Calculated properties

alpha-Al2O3, pair made of interstitial oxygen and a gallium substitutional on aluminum (O_i–Ga_Al), charge -1, spin 1/2, about C1 symmetry, nucleus: Al with 7 O at 1.86 to 2.15 Å, 1.98 Å from the atom with the most spin, mean of 2 alike | DD-PBE0 on HSE06 geometries (remark: this charge is never the stable one; the isotropic part lacks core polarization) | isotropic ²⁷Al hyperfine coupling a: -34.3 MHz | axial ²⁷Al hyperfine coupling b (A∥ = a + 2b): 0.84 MHz
bulk FeF3 (R-3c), etch reaction FeF3(s) + 2 CH4(g) → FeF(CH3)2(g) + 2 HF(g) | rev-vdW-DF2//r²SCAN+rVV10 (remark: only r2SCAN+rVV10 has a lab check's verdict) | overall reaction energy per atom removed: 4.41 eV
reaction of HF with Ge(SiH3)3–OH (model compound for SiGe) that cleaves the Ge–O linkage in aqueous solution, 3 further explicit waters, etchant at 1 mol/L, direct path with no adduct | ωB97M-V/SMD//B3LYP-D4 (remark: this method missed its lab check) | Gibbs energy barrier at 25 °C (largest rise from the reactants or any minimum reached first): 70.4 kJ/mol | log10 of the Eyring rate per bond in s⁻¹ (25 °C, 1 mol/L of etchant): 0.5 | log10 of the second-order Eyring rate constant per bond in L mol⁻¹ s⁻¹ (25 °C, dilute limit): 0.5
Hf-O bond-breaking step in wet etching of HfO2 (modeled by the Hf(OH)3-OHf(OH)3 cluster) by liquid water, 6 further explicit waters, in pure water, hydrolysis | ωB97M-V/C-PCM//B3LYP-D4 (remark: this method missed its lab check; the change with temperature is unreliable; the metal has fewer neighbors than in many solids, so may react far more easily than its film; the metal may hold too few waters; ωB97M-V's barriers on metals are below measured ones; forms with a further bridge, which can be much lower, were left out) | log10 of the Eyring rate per bond in s⁻¹ (80 °C, in pure water): 6.6 | log10 of the Eyring rate per bond in s⁻¹ (160 °C, in pure water): 7.8
pseudomorphic Al0.25Ga0.75N on GaN(0001), Al atom (bonded to 3 N at 1.87 to 1.91 Å; 1.9 Å from the defect's centre; 1.0 Å into the Al0.25Ga0.75N from the interface at the N face (000-1) of GaN) at an N vacancy (charge 0; spin moment 1 μB; 1.6 Å into the Al0.25Ga0.75N from the interface at the N face (000-1) of GaN) in a stack | r²SCAN ΔSCF on HSE06 geometries (remark: atoms' shifts narrowly missed their lab check; one small model of the interface; the alloy is an ordered stand-in; the mean of any spin-split line; includes a move of the unpaired electrons, which photoemission may not show; the frozen core made Al's shifts 12% off in test molecules) | core-level Al 2p binding-energy shift (relative to the same atom without the defect): -0.03 eV
gas-phase dissociation PdH(hfac)⁺ (rearranged) → Pd(hfac)⁺ + H, hfac: hexafluoroacetylacetonato | ωB97M-V//ωB97X-D3(BJ) (remark: not checked against measurements) | dissociation energy at 0 K: 3.59 eV
amorphous InGaZnO4 with 6.9 OH per nm², band of the symmetric In-O stretch of OH bonded to In and Zr (mixed with the Zr-O stretch of OH bonded to In and Zr; antisymmetric Zn-O stretch of O bonded to two Zn and Zr; one mode per cell) at the reacting site after the step O-ZrCl3* + H2O → O-ZrCl2(OH)* + HCl (earlier: ZrCl4 binds at O-H and loses Cl as HCl), 1.2 nm² cell | r²SCAN+rVV10 (remark: one small patch, and a learned potential made the glass; other bonds also changed, which the equation doesn't show; the product may have lower forms) | mean length of the stretching bonds: 2.201 Å | Cartesian force constant between the bond's two atoms (along the bond): 4.5 eV/Å²
α-cristobalite SiO2 (101) with a trimethylsiloxy grafting density of 2.4 nm⁻² and a surface OH density of 2.4 nm⁻², surface C atom (bonded to 3 H, and to N of the adsorbate; 1.0 Å below the adsorbate-free surface's top heavy atom) beside reacted NH (turned into CH4N (with CH3 from the slab, on Si)), coverage 0.61 per nm² | r²SCAN ΔSCF on r²SCAN+rVV10 geometries (remark: its lab check passed, but had no case like this; one of several forms of this termination; other products may be lower) | core-level C 1s binding energy (from the vacuum level of the adsorbate-free surface, calibrated to one measured line): 290.73 eV
amorphous oxide of Ga and Zn in the atomic ratio 1:5, Ga atom (bonded to 4 O at 1.83 to 1.91 Å), defect-free, quenched sample 4 | LAK on r²SCAN geometries (remark: such values missed their lab check; a learned potential made the glass) | quadrupole coupling C_Q of ⁷¹Ga: 16.6 MHz
reactant complex of the gas-phase protolysis Cu(hfac)(vtms) + CH3OH → Cu(CH3O)(vtms) + Hhfac, singlet; Hhfac: hexafluoroacetylacetone (enol), hfac: hexafluoroacetylacetonate, vtms: vinyltrimethylsilane, SiC5H12 | ωB97X-D3(BJ) | H-O distance (bond that the reaction forms): 2.67 Å | H-O Mayer bond order (bond that the reaction forms): 0.00
rock-salt MgO, pair made of a nitrogen substitutional on oxygen and a lithium substitutional on magnesium (N_O–Li_Mg), charge +3, spin 1/2, about Cs symmetry, nucleus: Mg with 6 O at 2.03 to 2.42 Å, 3.23 Å from the atom with the most spin, mean of 2 alike | r²SCAN on HSE06 geometries (remark: the isotropic part lacks core polarization) | isotropic ²⁵Mg hyperfine coupling a: -0.28 MHz | axial ²⁵Mg hyperfine coupling b (A∥ = a + 2b): -0.17 MHz
amorphous In-Ga-Zn oxide (In:Ga:Zn = 1:4:1), Ga atom (bonded to 5 O; 3.78 Å from the defect) at an O vacancy (charge 0; the missing O was bonded to 3 Ga and 1 Zn; nearest metals Ga at 1.4 Å, Ga at 1.8 Å, Ga at 2.4 Å, Zn at 2.5 Å and Ga at 3.7 Å) | HSE06 on r²SCAN geometries (remark: such values missed their lab check; a learned potential made the glass) | quadrupole coupling C_Q of ⁷¹Ga: 11.3 MHz
AlH2(Me-amd) adsorbed on Al/Cu-terminated η2-CuAl(001) (axes b < c < a), Me-amd: N,N'-dimethylacetamidinate | detailed balance with unit sticking on optB88-vdW//rev-vdW-DF2 (remark: the same calculation in rev-vdW-DF2 missed its lab check on binding energies) | log10 of the desorption rate constant in s⁻¹ (200 °C): -5.0 | log10 of the desorption rate constant in s⁻¹ (300 °C): -0.4 | log10 of the desorption rate constant in s⁻¹ (400 °C): 2.7
CO on clean Re(0001), coverage 0.95 per nm², intact | rev-vdW-DF2 | shortest bond from adsorbate C to surface Re: 2.16 Å
CH2* on Rh(111) at an EtCp precoverage of 1.9 nm⁻², 1.57 nm² cell | rev-vdW-DF2 | net Bader charge on the adsorbate: -0.33 e | work function change on adsorption: 0.00 eV | highest harmonic wavenumber of the adsorbate: 2915 cm-1
gas-phase dissociative electron attachment e⁻ + Zr(NHtBu)(OMe)3 → Zr(OMe)3 + NHtBu⁻ | PBE0-D3(BJ)//ωB97X-D3(BJ) (remark: not checked against measurements) | thermochemical threshold energy at 0 K: 3.26 eV
hydroxylated m-ZrO2(-111) at a bridging OH coverage of 4.5 nm⁻², C atom (bonded to 3 H and C) of intact adsorbed BuPO3H2, coverage 0.75 per nm² | r²SCAN on r²SCAN+rVV10 geometries (remark: at best metastable, as a reacted form is lower) | Bader charge of C (ground state): -0.03 e | Bader charge of C (with the core hole, counting its charge): -1.10 e | adsorbate's gain of Bader electrons with the core hole (which overstates the charge transfer): 0.06
rutile GeO2, silver substitutional on germanium (Ag_Ge), net spin 2 μB at charge -1 and 1 μB at charge -2 | HISS (remark: such values missed their lab check) | emission width at 0 K (hole capture at charge -2): 0.62 eV
CuAl2 intermetallic (I4/mcm), randomly distributed Sn_Al substitutional defects, 11.9 per 100 lattice sites, or 18% of the Al sites, atoms at rest, averaged over directions | PBEsol + Kubo-Greenwood | residual resistivity: 5.8 μΩ cm | residual resistivity per defect concentration: 0.49 μΩ cm per % of sites
uncovered (10-10) surface of hexagonal wurtzite-type ZnO, ordered monolayer of the phosphonic acid C6H2F5O3P (R-PO(OH)2 → RPO3H* + H*, R = pentafluorophenyl, H* on a surface anion), 3.98 molecules per nm², 2 per cell | rev-vdW-DF2 (remark: not checked against measurements; protons moved, so the layer isn't quite the equation's product) | reaction energy per molecule (from the uncoated surface and the gas, negative if favourable): -3.20 eV | reaction energy per area (from the uncoated surface and the gas, negative if favourable): -12.7 eV/nm²
the aqueous cleavage of the Zr-O bond of Zr(OSiH3)2(OH)-OSiH3 (a cluster model of a silicate of Zr) by OH⁻, 3 further explicit waters, etchant at 1 mol/L, hydrolysis | LC-ωPBE-D3(BJ)/SMD//B3LYP-D4 (remark: this method missed its lab check; the vibrations don't confirm a saddle; the metal has fewer neighbors than in many solids, so may react far more easily than its film; the metal may hold too few waters; ωB97M-V's barriers on metals are below measured ones; forms with a further bridge, which can be much lower, were left out) | Gibbs energy barrier at 25 °C (largest rise from the reactants or any minimum reached first): 50.7 kJ/mol | log10 of the Eyring rate per bond in s⁻¹ (25 °C, 1 mol/L of etchant): 3.9
aqueous conversion of [CrF3(H2O)2]⁻ (square pyramidal, quintet) to [CrF3(H2O)]⁻ (square planar, quintet), balanced by liquid water | ωB97M-V/SMD//B3LYP-D4 with no outer waters (remark: not checked against measurements) | standard Gibbs energy change at 25 °C: -4.2 kJ/mol
beta-Si3N4 (P63/m), B on Si's site next to C on N's site, on the N site with 3 Si neighbours at a mean 1.74 Å, net spin 1 μB at charge -1 and 0 μB at charge -2, in a metastable form at charge -1 | HSE06 + one-dimensional multiphonon theory (remark: the pair isn't bound at some charges; from an extrapolated curve; other routes probably dominate; such values missed their lab check badly, and real capture can be far faster) | direct multiphonon capture cross-section at 300 K (hole capture at charge -2): 1.2e-21 cm² | direct multiphonon capture cross-section at 150 K (hole capture at charge -2): 1.2e-21 cm² | direct multiphonon capture cross-section at 450 K (hole capture at charge -2): 2.8e-21 cm² | direct multiphonon capture coefficient at 300 K (hole capture at charge -2): 1.4e-14 cm³/s | activation energy of the capture cross-section near 300 K (hole capture at charge -2): 0.03 eV
Ga dangling bond with three N back-bonds and added SH near the Si3N4 interface on the polar faces of GaN, 0.6 Å into the GaN from interface 1, the Ga face, (0001), of GaN against Si3N4 | DFT-HSE06 (remark: one site in one model; a metastable level; the glass itself may hold the carrier; a lower structure may be missing; the passivant also bonds to other atoms; a nearby site is lower; a lower state of another sort isn't counted; the defect moves or rebonds away from this site; the carrier is trapped on other atoms nearby; its depth differs with its charge; this method missed its lab check) | transition level above valence band of GaN (+1/0): 0.63 eV
Mn substituting for Si at the coincidence interface of tetragonal WSi2(110) with Si-terminated 3C-SiC(111), one solute atom per 0.71 nm², matched at 4:9 surface cells, rotated by 0.2°, SiC strained by -1.7% and -2.5% | DFT-PBEsol (remark: not checked against measurements; an idealized interface, with no sites tried inside the SiC) | segregation energy from a substitutional site in bulk WSi2 (negative if bound) (most stable site): -1.29 eV
2H-WSe2 (P63/mmc), Cl on Se's site next to Re on W's site, 2H polytype, at the measured lattice, charge 0 | DFT-r2SCAN | Bader charge of W (mean over 2 atoms 2.5 Å from the defect's centre): 1.13 e | Bader charge of Se (mean over 3 atoms 2.6 Å from the defect's centre): -0.49 e | Bader charge of Se (one atom 3.5 Å from the defect's centre): -0.54 e | Bader charge of W (mean over 2 atoms 3.5 Å from the defect's centre): 1.10 e | Bader charge of Se (mean over 2 atoms 3.7 Å from the defect's centre): -0.46 e | Bader charge of Se (mean over 4 atoms 4.2 Å from the defect's centre): -0.53 e
rhombohedral BaTiO3, platinum substitutional on barium (Pt_Ba) | r²SCAN with HSE06 band edges (remark: a charge may not be stable) | zero phonon line (electron capture at charge +1): 2.21 eV | relaxation energy (electron capture at charge +1): 0.95 eV | mean phonon energy (electron capture at charge +1): 64 meV | lower bound on the Huang Rhys factor (electron capture at charge +1): 14.8 | classical barrier to nonradiative capture (electron capture at charge +1): 0.42 eV | emission width at 300 K (electron capture at charge +1): 0.63 eV
Sn diffusion along the coincidence interface between Cu (111) and the N-terminated (0001) face of WC-type TaN, matched at 4:3 surface cells, rotated by 30°, TaN strained by -0.6% and -0.6% | DFT-r2SCAN (remark: this method missed its lab check; an idealized interface) | migration barrier of the pair of substitutional Sn and a vacancy on Cu sites (along [-101]): 1.00 eV | migration barrier of the pair of substitutional Sn and a vacancy on Cu sites (along [1-21]): 1.00 eV
diffusion of the interstitial F along the coincidence interface of tetragonal WSi2(110) with Ti-terminated TiN(111), matched at 4:9 surface cells, rotated by 0.2°, TiN strained by 1.2% and 0.4% | RPBE (remark: the same calculation in r2SCAN missed its lab check; an idealized interface) | migration barrier (along [-111]): 1.39 eV | migration barrier (in the plane, perpendicular to [-111]): 1.39 eV | migration barrier in the easiest direction minus the bulk's: 1.12 eV | migration barrier in the easiest direction minus the bulk's, plus the segregation energy: -2.98 eV
decomposition of AlI3* to AlI2* + I* over Al/Ni-terminated NiAl(110) in the presence of coadsorbed CH2CHCH2 (3.2 nm⁻²), 0.94 nm² cell | rev-vdW-DF2 (remark: this method missed its lab check on clean surfaces' barriers; the surface itself rearranges) | energy of the transition state relative to the gas-phase reactant: -1.38 eV
gaseous InO(OH), name: hydroxooxoindium | binary-encounter-Bethe (BEB) theory on G0W0 levels//ωB97X-D3(BJ) (remark: not checked against measurements) | total electron-impact ionization cross section at 10 eV: 0.0626 Å² | total electron-impact ionization cross section at 12 eV: 0.510 Å² | total electron-impact ionization cross section at 15 eV: 1.47 Å² | total electron-impact ionization cross section at 20 eV: 3.02 Å² | total electron-impact ionization cross section at 30 eV: 5.19 Å² | total electron-impact ionization cross section at 50 eV: 7.47 Å²
cubic BAs (F-43m), C on As's site, charge -1, Td symmetry, local vibrational mode: the 3rd highest of 4, mostly of atoms other than the defect's C, degenerate, in a phonon gap | DFT-r2SCAN | share of the mode's kinetic energy (on a B 1.73 Å from the defect's C, the highest in share of 4 such): 0.32 | share of the mode's kinetic energy (on a B 1.73 Å from the defect's C, the 2nd highest in share of 4 such): 0.27 | share of the mode's kinetic energy (on a B 1.73 Å from the defect's C, the 3rd highest in share of 4 such): 0.25 | share of the mode's kinetic energy (on a B 1.73 Å from the defect's C, the 4th highest in share of 4 such): 0.02